DFT results

crystal; space group; system; theory; remark; result
Cs2LaO8Ta2; P4/mmm; +1.6% uniaxial strain along [100], other dimensions held; MACE-MPA-0 (machine-learned potential); -; "E(ε) − E(0) 2.319 meV per atom; uniaxial stress (+ tensile, − compressive) 2.540 GPa"
GeSi2; P-3m1; -3.6% biaxial strain in the (0001) plane, other dimensions held; Tersoff (force field); -; "E(ε) − E(0) 41.31 meV per atom; average in-plane normal stress (+ tensile, − compressive) -9.485 GPa"
Fe3LaSi2; P6/mmm; -1.2% biaxial strain in the (0001) plane; MACE-MPA-0 (machine-learned potential); -; "E(ε) − E(0) 3.443 meV per atom; average in-plane normal stress (+ tensile, − compressive) -3.185 GPa"
AgMn3N; P-4m2; -1.5% biaxial strain in the (001) plane; MACE-MPA-0 (machine-learned potential); doubtful; "E(ε) − E(0) 3.520 meV per atom; average in-plane normal stress (+ tensile, − compressive) -3.116 GPa"
Au2CoCuPd2; Pm; -1% biaxial strain in the (001) plane; PET-OMat-S (machine-learned potential); -; "E(ε) − E(0) 2.291 meV per atom; average in-plane normal stress (+ tensile, − compressive) -2.499 GPa"
Ag2Li7N3; R-3m; +3.6% shear strain between [1-100] and [0001]; PET-OMat-S (machine-learned potential); -; "E(ε) − E(0) 1.056 meV per atom; tangential stress 0.807 GPa"
Si8Ti3Zr; Amm2; -0.75% uniaxial strain along [100]; DFT (r2SCAN); -; "E(ε) − E(0) 0.734 meV per atom; uniaxial stress (+ tensile, − compressive) -2.095 GPa"
Al2GaInP4; Cm; -3% biaxial strain in the (001) plane; PET-OMat-S (machine-learned potential); -; "E(ε) − E(0) 17.07 meV per atom; average in-plane normal stress (+ tensile, − compressive) -4.258 GPa"
ZrSnS2Se2; P3m1; -1% uniaxial strain along [1-100]; PET-MAD-S 1.6+D3(BJ) (machine-learned potential); -; "E(ε) − E(0) 0.800 meV per atom; uniaxial stress (+ tensile, − compressive) -1.096 GPa"
Ba2MnFeO6; P4/mmm; +3% biaxial strain in the (001) plane, other dimensions held; DFT (PBEsol); doubtful; E(ε) − E(0) 22.58 meV per atom
InN6Sc5; P2/m; +0.8% biaxial strain in the (001) plane; MACE-MPA-0 (machine-learned potential); -; "E(ε) − E(0) 2.090 meV per atom; average in-plane normal stress (+ tensile, − compressive) 3.529 GPa"
α-silicon nitride; P31c; +3% shear strain between [1-100] and [0001]; PET-OMat-S (machine-learned potential); -; "E(ε) − E(0) 3.636 meV per atom; tangential stress 3.748 GPa"
VW; Cmmm; +1% biaxial strain in the (001) plane; DFT (r2SCAN); doubtful: it includes the strain energy of another functional's geometry; E(ε) − E(0) -1.874 meV per atom
C5Si4Sn; R3m; +4.5% shear strain between [1-100] and [0001]; PET-OMAD-S (machine-learned potential); -; "E(ε) − E(0) 8.449 meV per atom; tangential stress 5.159 GPa"
silica; Ima2; +2% biaxial strain in the (001) plane, other dimensions held; non-SCC DFTB (tight binding); -; "E(ε) − E(0) 5.970 meV per atom; average in-plane normal stress (+ tensile, − compressive) 2.846 GPa"
GeSi2Sn; P-4m2; -2% uniaxial strain along [001]; MACE-MPA-0 (machine-learned potential); -; "E(ε) − E(0) 1.918 meV per atom; uniaxial stress (+ tensile, − compressive) -1.244 GPa"